{"formula": "InP (F-43m) at 6.25% Cd occupancy of the In site (1.2×10²¹ Cd atoms per cm³)", "case": "periodically arranged neutral impurities, cell dimensions from r2SCAN+rVV10 for the undoped crystal, no spin-orbit interaction", "xc": "HSE06 on r2SCAN geometries", "remark": "not checked against measurements", "free-hole-to-acceptor ratio p/NA": 1, "calculated undoped host band gap [eV]": 1.389}
{"formula": "B-substituted 4H-SiC (P63mc, dopant concentration 3.8×10²⁰ cm⁻³, 0.781% of Si positions)", "case": "neutral dopant in a periodic supercell, hexagonal site with 4 C neighbors, undoped r2SCAN lattice parameters, 3m site symmetry, without SOC", "xc": "LAK on r2SCAN geometries", "remark": "not checked against measurements; another form is close in energy, and other methods may prefer it", "free-hole-to-acceptor ratio p/NA": 1}
{"formula": "P-doped 2H-MoS2 (P63/mmc) with 1% of S sites substituted (3.7×10²⁰ cm⁻³)", "case": "layered bulk, neutral dopants in a periodic supercell, undoped r2SCAN+rVV10 lattice parameters, without SOC", "xc": "TASK on r2SCAN+rVV10 geometries", "remark": "not checked against measurements", "free-hole-to-acceptor ratio p/NA": 1}
{"formula": "Si3Ge (P-4m2) with Al on 0.694% of the Si sites (2.5×10²⁰ cm⁻³)", "case": "ordered alloy, periodic array of neutral dopants, site beside 2 Si and 2 Ge, at the undoped r2SCAN lattice, site symmetry mm2, no spin-orbit coupling", "xc": "r2SCAN", "remark": "not checked against measurements; another form is close in energy, and other methods may prefer it", "free-hole-to-acceptor ratio p/NA": 1}
{"formula": "Ga-substituted 4H-SiC (P63mc, dopant concentration 7.6×10²⁰ cm⁻³, 1.56% of Si positions)", "case": "neutral dopant in a periodic supercell, hexagonal site with 4 C neighbors, undoped r2SCAN lattice parameters, 3m site symmetry, without SOC", "xc": "TASK on r2SCAN geometries", "remark": "not checked against measurements; another form is close in energy, and other methods may prefer it", "free-hole-to-acceptor ratio p/NA": 1}
{"formula": "2H polytype of WS2 (P63/mmc) with vanadium replacing 12.5% of the tungsten (2.3×10²¹ dopant atoms per cm³)", "case": "layered bulk, neutral dopants in a periodic supercell, undoped r2SCAN+rVV10 lattice parameters, without SOC", "xc": "LAK on r2SCAN+rVV10 geometries", "remark": "not checked against measurements", "free-hole-to-acceptor ratio p/NA": 1}
{"formula": "F-43m InP containing 3.1×10²⁰ cm⁻³ of Si_P defects (1.56% of P sites)", "case": "periodically arranged neutral impurities, cell dimensions from r2SCAN+rVV10 for the undoped crystal, no spin-orbit interaction", "xc": "TASK on r2SCAN geometries", "remark": "not checked against measurements", "free-hole-to-acceptor ratio p/NA": 1}
{"formula": "F-43m SiGe containing 8.7×10²⁰ cm⁻³ of Al_Ge defects (3.7% of Ge sites)", "case": "long-range-ordered alloy, regularly spaced neutral dopants, constrained to the pristine r2SCAN cell, no SO coupling", "xc": "LAK on r2SCAN geometries", "remark": "not checked against measurements", "free-hole-to-acceptor ratio p/NA": 1}
{"formula": "diamond-structure Si (Fd-3m) in which B replaces 0.463% of the atoms (N_B = 2.3×10²⁰ cm⁻³)", "case": "neutral dopants arranged periodically, fixed undoped r2SCAN cell, without spin-orbit interaction", "xc": "LAK on r2SCAN geometries", "remark": "not checked against measurements", "free-hole-to-acceptor ratio p/NA": 1}
{"formula": "Mg-substituted GaN (P63mc, Ga-site dopant fraction 6.25%, dopant concentration 2.7×10²¹ cm⁻³)", "case": "neutral dopants arranged periodically, fixed undoped r2SCAN cell, without spin-orbit interaction", "xc": "TASK on r2SCAN geometries", "remark": "not checked against measurements", "free-hole-to-acceptor ratio p/NA": 1}
{"formula": "Ge (Fd-3m) with In on 0.463% of the Ge sites (2.0×10²⁰ cm⁻³)", "case": "periodic array of neutral dopants, at the undoped r2SCAN lattice, no spin-orbit coupling, conduction band edge taken at L", "xc": "LAK on r2SCAN geometries", "remark": "not checked against measurements", "free-hole-to-acceptor ratio p/NA": 1}
{"formula": "F-43m SiGe containing 2.2×10²⁰ cm⁻³ of In_Ge defects (0.926% of Ge sites)", "case": "long-range-ordered alloy, regularly spaced neutral dopants, constrained to the pristine r2SCAN cell, no SO coupling", "xc": "r2SCAN", "remark": "not checked against measurements", "free-hole-to-acceptor ratio p/NA": 1}